Calculated properties

Q: What does r²SCAN give for NaCl-type SnAs?
A: The net spin moment is 0.00 μB/atom.

Task: estimate the r²SCAN+rVV10 result for orthorhombic CuY2RbS4 in Cmcm.
Answer: formation energy -1.94 eV atom⁻¹

Q: What does r²SCAN give for cubic CaF2 in Fm-3m (non-spin-polarized)?
A: The formation energy is -4.25 eV atom⁻¹.
Measurements on CaF2 (fluorite, Fm-3m) find a formation enthalpy of -1219.6 kJ/mol, or -4.2134 eV/atom (298.15 K).

Q: What does r²SCAN give for Ca3Pd4P4 in Pmmm?
A: The crystallographic density D_x is 5.54 g/cm³, the E_hull (compound itself excluded from the hull) is -4 meV per atom, the cohesive energy of the solid is 4.35 eV atom⁻¹ and the Fermi-level density of states is 0.29 per eV per atom.

Q: What does r²SCAN+U give for monoclinic TiFe3Na3O8 in P2/m?
A: The volume is 11.3 Å3/atom.

Task: estimate the r²SCAN+U result for orthorhombic MoScO4 in Pbcn.
Answer: maximum magnetic moment on an individual atom 0.55 μ_B, spontaneous magnetization 0.00 T and energy gain of the FM state over the most stable alternative spin configuration -1 meV per magnetic atom

Q: What does r²SCAN give for the (112) tetragonal AlGa2Sb3 surface in I-4m2?
A: The surface energy γ is 0.68 J/m^2.

Q: What does the study of adsorption in BEEF-vdW (on RPBE's structures) give for the (001) surface of tetragonal Mo5Si3 in I4/mcm (slab: large)?
A: The BEEF-vdW error estimate for E_ads(H) is 0.07 eV, the BEEF-vdW error estimate for E_ads(Cl) is 0.11 eV and the σ_BEEF-vdW(ΔE_ads(H) − ΔE_ads(Cl)) is 0.09 eV.